DFT results

Within r2SCAN+rVV10, Al<sub>4</sub>CuPd<sub>2</sub> [R-3m, #166] is found to have a magnetization M of 0.00 Bohr magnetons per atom. Within DFT-r2SCAN, Cd3SiO5 [P4/nmm] is found to have a magnetization M of 0.00 Bohr magnetons per atom.